HSE06 gives the plutonium oxychloride(100) surface (P4/nmm) (d_slab = 7.9 Å) a net magnetic moment of 1.67 μB per atom.
PBEsol predicts that a neutral Te monovacancy (site 2 of 7) in Cd2Hg3Zn2Te7 (cadmium mercury zinc telluride) (Cm) (supercell size: 42 atoms, reference: pure elements) has a formation energy of 1.47 eV.